Calculated properties

Crystal & Space group & Theory & Number of 4p electrons per germanium atom in filled states & DOS-weighted average of E − EF over occupied Ge 4p states [eV] & Number of 2p electrons per oxygen atom in filled states & DOS-weighted average of E − EF over occupied O 2p states [eV] \\
\hline
tetragonal AlCrGeO6 & P42nm & r2SCAN+U & 0.9 & -5.35 & 4.9 & -3.38 \\